DFT results

HSE06 run on Cs3HSe2O8 phase III finished: energy of formation = -1.29 eV per atom
GAM run on Ni2SnS3 (space group P-3m1, trigonal) (remark: doubtful: it relaxed to a cell whose proportions differ from the given one's by over 8%) finished: energy of formation = -0.06 eV per atom
PBEsol run on Al8NiCoPt2Ru4 (space group I4/mmm, tetragonal) finished: energy of formation = -0.78 eV per atom
SevenNet-0 (machine-learned potential) run on MoNi2Cu (space group P4/mmm) (remark: doubtful: it relaxed to a cell whose proportions differ from the given one's by over 8%) finished: energy of formation = -0.01 eV per atom